Simulation summary

r2SCAN+rVV10 predicts that the reaction OH* + toluidine → C7H8N* + H2O (toluidine = p-toluidine) on methylated a-SiO2 representing SiOCH, with surface densities of 2.8 nm⁻² for Si-CH3 and 1.4 nm⁻² for OH (1.45 nm² periodic slab model) (remark: one patch of a glass that a learned potential made; the slab may have a lower form) has a Bader charge of the reacting Si atom at the transition state of 3.32 e, a Bader charge of the reacting O atom at the transition state of -1.29 e, a Bader charge of the reacting N atom at the transition state of -1.47 e and a Bader charge of the reacting H atom at the transition state of 0.57 e.